Computed values

[r2SCAN+rVV10] bare InP(110) following chlorine adsorption, 1.4 × 10¹⁴ cm⁻² Cl added, reaction HCl(g) → Cl(surface) + 1/2 H2(g), 1.47 nm² cell (remark: this method missed its lab check on metals): integral reaction energy at this coverage, averaged from zero coverage = -0.74 eV
[r2SCAN+rVV10] AlN(0001), with NH2 on three in four of the top Al atoms and NH3 on the rest, after replacing 3.0 NH2 per nm² by Br, reaction NH2(surface) + 1/2 Br2(g) → Br(surface) + 1/2 N2(g) + H2(g), 1.00 nm² cell (remark: not checked against measurements; a rebuilt layer, which a real surface needn't reach; the polar slab has an unscreened field): integral reaction energy at this coverage, averaged from zero coverage = -0.40 eV
[r2SCAN+rVV10] initially bare Cu(111), after adsorbing 13.7 F per nm², reaction 1/2 F2(g) → F(surface), 0.66 nm² cell (remark: this method missed its lab check; a rebuilt layer, which a real surface needn't reach): integral reaction energy at this coverage, averaged from zero coverage = -2.97 eV, interval-averaged reaction energy (coverage from 9.1/nm² to the current coverage) = -2.73 eV
[HSE06//r2SCAN+rVV10] 4H-SiC(0001), with one H on each top Si atom, after adsorbing 1.0 O per nm², reaction O(g) → O(surface), 0.98 nm² cell (remark: r2SCAN+rVV10 missed its lab check on metals; on the hexagonally stacked one of this polytype's two terraces): integral reaction energy at this coverage, averaged from zero coverage = -6.04 eV
[RPBE//r2SCAN+rVV10] hydroxylated wz-ZnO(0001) with a bridging OH density of 5.6 nm⁻², after 5.5 nm⁻² of the OH were replaced by Cl, reaction OH(surface) + HCl(g) → Cl(surface) + H2O(g), 1.08 nm² cell (remark: not checked against measurements; the polar slab has an unscreened field): integral reaction energy at this coverage, averaged from zero coverage = -0.87 eV, interval-averaged reaction energy (coverage from 3.7/nm² to the current coverage) = -0.62 eV
[rev-vdW-DF2//r2SCAN+rVV10] fluorinated MgO(111), with 13.1 bridging F per nm², after replacing 4.4 O per nm² by 2 F each, reaction O(surface) + 2 HF(g) → 2 F(surface) + H2O(g), 0.92 nm² cell (remark: not checked against measurements; a rebuilt layer, which a real surface needn't reach): integral reaction energy at this coverage, averaged from zero coverage = -1.55 eV, interval-averaged reaction energy (coverage from 3.3/nm² to the current coverage) = -2.17 eV
[RPBE//r2SCAN+rVV10] initially bare RuAl(110), after adsorbing 1.0 S per nm², reaction H2S(g) → S(surface) + H2(g), 1.00 nm² cell (remark: r2SCAN+rVV10 missed its lab check; r2SCAN+rVV10's magnetism here may be an artefact): integral reaction energy at this coverage, averaged from zero coverage = -1.63 eV
[RPBE//r2SCAN+rVV10] m-ZrO2(-111), clean before modification, with 0.8 O nm⁻² converted to 2 F each, reaction O(surface) + 2 HF(g) → 2 F(surface) + H2O(g), 1.33 nm² cell (remark: not checked against measurements): integral reaction energy at this coverage, averaged from zero coverage = -1.88 eV